{"compound": "GeBPO5", "space_group": "P21/c", "method": "r2SCAN+rVV10", "volume [Å³ per atom]": 11.5}
{"compound": "Ca2TiSe4", "space_group": "P21", "method": "DFT (r2SCAN)", "formation energy [eV per atom]": -1.77}
{"compound": "Cu3ZnTe4", "space_group": "I-42m", "system": "(101) surface", "method": "r2SCAN+rVV10", "surface energy [J/m²]": 0.52}
{"compound": "Cu3NbO4", "space_group": "P63", "method": "DFT (r2SCAN)", "volume [Å³ per atom]": 15.5}
{"compound": "vacancy-ordered double perovskite Cs2SnBr6", "system": "(111) slab", "method": "r2SCAN+rVV10", "surface energy [J/m²]": 0.16}
{"compound": "Na2Mn2Si2O7", "space_group": "P21/c", "method": "r2SCAN+U", "largest atomic moment [μB]": 4.10, "magnetisation [T]": 0.00, "lead of parallel spins over the best other order [meV per magnetic atom]": -17}
{"compound": "Cr2VI6", "space_group": "Pnnm", "method": "r2SCAN+U+rVV10", "largest atomic moment [μB]": 3.76, "magnetisation [T]": 0.44, "lead of parallel spins over the best other order [meV per magnetic atom]": 7.6}
{"compound": "Mn3Co", "space_group": "P42/mnm", "system": "(221) slab", "method": "DFT (r2SCAN)", "work function [eV]": 4.51}
{"compound": "BaAlSn3", "space_group": "Cm", "method": "DFT (r2SCAN)", "density [g/cm³]": 5.54, "energy above competing phases [meV/atom]": -1, "cohesive energy [eV/atom]": 3.50, "states at Fermi level [per eV per atom]": 0.11}
{"compound": "BaMn2O6", "space_group": "P4/mmm", "system": "double counting: fixed, bands: pbesol, kelvin: 600", "method": "PBEsol+DMFT at 600 K with a fixed double counting", "magnetic ions' share of the states at the poorer edge of the gap by DMFT, taken as 0 if there is no gap or a wide band sets it [%]": 0.00, "mean lasting moment of the Mn atoms by DMFT [μB]": 1.71}
{"compound": "BNO4", "space_group": "Pbcm", "system": "(120) surface", "method": "r2SCAN+rVV10", "surface energy [J/m²]": 0.17}
{"compound": "orthorhombic SnWO4", "method": "GW (G0W0@r2SCAN)", "computed band gap [eV]": 2.94, "observed": "band gap = 1.7 eV (α, orthorhombic)"}